DFT results

We ran HSE06@PBE on InGa2Al3As6 [Cm] (-1% biaxial strain in the (001) plane) and found that its calculated band gap is 1.41 eV.
We ran DFT (r2SCAN) on Mg2SnGeO6 [R3] and found that its calculated band gap is 4.11 eV.
When a nanosheet of Au2 Se1 Te2 (at the lattice parameters of Bi2Te2Se) is calculated with DFT-PBEsol, the calculated band gap is 0.00 eV.
We ran SCAN on C3 Ta2 Zr1 [C2/m] and found that its calculated band gap is 0.00 eV.